Computed values

Crystal  Space group  System  Functional  Remark  Defect formation energy [eV]
rhombohedral NiCoHfSi3  R3m  neutral Si-site vacancy (VSi) (next to 3 Co and 1 Ni), 24-atom simulation cell, with respect to the elemental phases  r2SCAN  -  1.80
monoclinic Ga5InP6  Pm  neutral Ga-on-P antisite defect (GaP) (site 1 of 6), 24-atom simulation cell, with respect to the elemental phases  SevenNet-0+D3(BJ) (machine-learned potential)  -  1.38
monoclinic Zr8C3N4  C2/m  neutral C-site vacancy (VC) (site 2 of 2), 30-atom simulation cell, with respect to the elemental phases  r2SCAN  -  1.80
orthorhombic Rb2GeAs2  Ibam  neutral Rb self-interstitial (Rb_{i}), 30-atom simulation cell, with respect to the elemental phases  PBEsol  -  0.83
NbMnRu2  P4/mmm  neutral Nb-on-Mn antisite, 32-atom cell, from the pure elements  PET-OMat-S (machine-learned potential)  -  -0.29
orthorhombic Al6AgNiTi4  Imm2  neutral Ni-on-Al antisite defect (NiAl) (site 4 of 6), 24-atom simulation cell, with respect to the elemental phases  LDA  doubtful: it includes the strain energy of another functional's geometry  0.45
monoclinic ZnHg3Cd4S8  Pm  neutral S-site vacancy (VS) (site 7 of 8), 32-atom simulation cell, with respect to the elemental phases  LDA  doubtful: it includes the strain energy of another functional's geometry  3.25
trigonal Al3Cu2PtZr3  P31m  neutral Zr-site vacancy (VZr), 27-atom simulation cell, with respect to the elemental phases  r2SCAN  -  3.93
monoclinic Sr4GeTeI2  P2/m  neutral I-on-Te antisite defect (ITe), 32-atom simulation cell, with respect to the elemental phases  r2SCAN  -  1.15
trigonal Cu2BaGeS4  P3121  neutral Cu-site vacancy (VCu), 24-atom simulation cell, with respect to the elemental phases  r2SCAN+D3(BJ)-ATM  -  0.88
tetragonal SnIn9Mg2  P4/mmm  neutral In-site vacancy (VIn) (site 4 of 4), 24-atom simulation cell, with respect to the elemental phases  PBEsol  -  0.49
Pd2Se3  -  neutral Pd-site vacancy (VPd) in a sheet, supercell of 20 atoms, under palladium-rich conditions  PET-OMat-S (machine-learned potential)  -  1.60
Hf3Co4Si4  Immm  neutral Co-on-Hf antisite (6-fold site), 33-atom cell, from the pure elements  HSE06  doubtful: it includes the strain energy of another functional's geometry  0.07
monoclinic Cd5B3O9F  Cm  neutral B-site vacancy (VB) (site 2 of 2), 36-atom simulation cell, with respect to the elemental phases  LDA  doubtful: it includes the strain energy of another functional's geometry  8.24
In2Ga3AlSb6  Pm  neutral Al-on-Ga antisite (site 3 of 3), 24-atom cell, from the pure elements  AM05  doubtful: it includes the strain energy of another functional's geometry  0.10
monoclinic WTa2Zr2C5  C2/m  neutral H at an interstitial site (H_{i}), 30-atom simulation cell, with respect to the elemental phases  HSE06  doubtful: it includes the strain energy of another functional's geometry  1.86